Simulation summary

Task: estimate the r²SCAN+D3(BJ) result for neutral antisite Se on the Te sublattice (Se_Te) (site 1 of 2) in ordered InTe₀.₅Se₀.₅ (Pmn2₁, No. 31) (32-atom cell).
Answer: average outward movement of the atoms coordinating the defect site -0.057 Å and maximum host-atom displacement 0.074 Å

Task: estimate the r2SCAN result for neutral antisite Al on the Sb sublattice (Al_Sb) (next to 1 Al and 3 Ga) in AlGa₂PSb₂ (P3m1, No. 156) (24-atom cell).
Answer: average outward movement of the atoms coordinating the defect site -0.074 Å and maximum host-atom displacement 0.116 Å

Q: What does PBE+D3(BJ) give for a neutral vacancy on the Se sublattice (V_Se) (site 1 of 2) in rhombohedral InSe (under -0.5% of biaxial strain in the (0001) plane, 28-atom cell)?
A: The average outward movement of the atoms coordinating the defect site is -0.332 Å and the maximum host-atom displacement is 0.379 Å.

Q: What does PBE give for neutral antisite P on the Ge sublattice (P_Ge) in chalcopyrite GeP₂Zn (32-atom cell)?
A: The average outward movement of the atoms coordinating the defect site is -0.041 Å and the maximum host-atom displacement is 0.054 Å.